Calculated properties

## NbTi4SiSb2 (I4/mcm)
DFT-r2SCAN results
states at the Fermi level per eV per atom of its element (Ti 3d): 1.18
states at the Fermi level per eV per atom of its element (Nb 4d): 0.69
states at the Fermi level per eV per atom of its element (Si 3p): 0.073
states at the Fermi level per eV per atom of its element (Sb 5s): 0.011
states at the Fermi level per eV per atom of its element (Sb 5p): 0.088

## In3AgBa3 (C2/m)
DFT-r2SCAN results
states at the Fermi level per eV per atom of its element (Ba 5d): 0.85
states at the Fermi level per eV per atom of its element (Ag 4d): 0.071
states at the Fermi level per eV per atom of its element (In 5s): 0.036
states at the Fermi level per eV per atom of its element (In 5p): 1.22